We ran DD-RSH-CAM on Cu on Ba's site in tetragonal BaTiO3 [P4mm] (remark: the perfect host is probably unstable at 0 K; less sure for a partly filled d or f shell; this method missed its lab check) and found that its (0/+) level relative to the valence band maximum is 0.76 eV, its (0/+) level's depth below the conduction band minimum is 3.60 eV, its (−/0) level relative to the valence band maximum is 3.95 eV and its (−/0) level's depth below the conduction band minimum is 0.41 eV.